Simulation summary

| compound | space group | theory | remark | ΔH<sub>mix</sub> relative to MgO<sub>2</sub> (Pa-3) and MgSe<sub>2</sub> (Pa-3) [meV atom⁻¹] |
|---|---|---|---|---|
| MgSeO | P2<sub>1</sub>3 | PBEsol | doubtful: two programs disagree under PBEsol | -16.77 |